Calculated properties

Q: What does rev-vdW-DF2 give for SiFN(CH<sub>3</sub>)<sub>2</sub>(ads) → SiN(CH<sub>3</sub>)<sub>2</sub>(ads) + F(ads) on Si-terminated tetragonal WSi<sub>2</sub>(112) (remark: not checked against measurements)?
A: The reaction energy (each species adsorbed separately) is -0.18 eV.

Q: What does RPBE//r2SCAN+rVV10 give for the etch step *WBr2 + *Br → WBr3(g) (the W is an adatom, and takes Br from the terrace) on W(110) with 0.9×10¹⁴ Br/cm² on its terrace (1.13 nm² surface cell) (remark: not checked against measurements)?
A: The reaction energy (to the adsorbed products, before desorption) is 0.85 eV.

Task: estimate the rev-vdW-DF2//r2SCAN+rVV10 result for the reaction Ru(tmm)(CO)3 → Ru(tmm)(CO)2* + CO (Ru(tmm)(CO)3 = tricarbonyl(trimethylenemethane)ruthenium) at a full inhibitor layer of pyridine (bound by pyridine + H* → C5H6N*; 1.4 per nm²) on a-TiO<sub>2</sub> (4.1 OH/nm²) (1.46 nm² supercell) (remark: not checked against measurements; one patch of a glass that a learned potential made; the reference layer relaxed to a lower form).
Answer: reaction energy (from the separated reactants to the adsorbed products) 0.57 eV

Task: estimate the RPBE//r2SCAN+rVV10 result for the ligand transfer F* + Hhfac → hfac* + HF, which hands hfac to a top In atom (originally bonded to 6 F) on InF<sub>3</sub>(01-12) (1.17 nm² surface cell) (remark: not checked against measurements; the product has a lower form).
Answer: reaction energy (from the separated reactants to the separated products) 1.29 eV and desorption energy of the gaseous product 0.61 eV

Task: estimate the r2SCAN+rVV10//rev-vdW-DF2 result for the reaction CH2CN* → CH2* + CN* on Si-terminated IrSi(011) (axes b < a < c) (remark: not checked against measurements).
Answer: reaction energy (each species adsorbed separately) 0.50 eV

Q: What does r2SCAN+rVV10//rev-vdW-DF2 give for *RuCl₂(CO)₃ + *Zn → *RuCl(CO)₃ + *ZnCl on Ru(0001) (remark: this method puts whole depositions too far uphill)?
A: The reaction energy (each species adsorbed separately) is -0.42 eV.

Q: What does r2SCAN+rVV10//rev-vdW-DF2 give for HCN* → CH* + N* on Ir(111) precovered with 5.8 × 10¹⁴ CH cm⁻² (surface cell area 1.03 nm²) (remark: not checked against measurements)?
A: The reaction energy (each species adsorbed separately) is -0.60 eV.

Task: estimate the r2SCAN+rVV10//rev-vdW-DF2 result for *Mo(CO)₄ → *Mo(CO)₃ + *CO on the Si-terminated (112) facet of tetragonal-phase MoSi₂ (remark: this method puts whole depositions too far uphill).
Answer: reaction energy (each species adsorbed separately) -0.17 eV

Task: estimate the RPBE//rev-vdW-DF2 result for the reaction SiF3CH3* → SiF2CH3* + F* on Mo(110) (remark: not checked against measurements).
Answer: reaction energy (each species adsorbed separately) -0.32 eV

Task: estimate the RPBE//rev-vdW-DF2 result for the reaction Rh(cod)(Cp)* + O* → Rh(cyclo[CH2CH2CHCHCH2CHCHCH])(Cp)* + OH* on Rh(211) (cod: 1,5-cyclooctadiene) (remark: this method puts whole depositions too far uphill).
Answer: reaction energy (each species adsorbed separately) -1.56 eV

Task: estimate the RPBE//rev-vdW-DF2 result for the surface reaction Al(CH<sub>3</sub>CH(CH<sub>2</sub>)CH<sub>3</sub>)3Cl(ads) + ScCl<sub>2</sub>(ads) → Al(CH<sub>3</sub>CH(CH<sub>2</sub>)CH<sub>3</sub>)2Cl(ads) + Sc(CH<sub>3</sub>CH(CH<sub>2</sub>)CH<sub>3</sub>)Cl<sub>2</sub>(ads) on Al<sub>3</sub>Sc(111) with Al/Sc termination (remark: this method puts whole depositions too far uphill).
Answer: reaction energy (each species adsorbed separately) -0.70 eV

Task: estimate the ωB97M-V//r2SCAN+rVV10 result for the etch step (*Si)SiCl3 → *SiCl + SiCl2(g) (SiCl2 leaving; once the site has reacted with 2 Cl2) on Si(100) 2×1 with both atoms of every dimer bearing one Cl (1.18 nm² surface cell) (remark: r2SCAN+rVV10 missed its lab check on desorption; includes the strain of a crowded layer).
Answer: reaction energy (to the separated products) 0.73 eV and desorption energy of the gaseous product 0.16 eV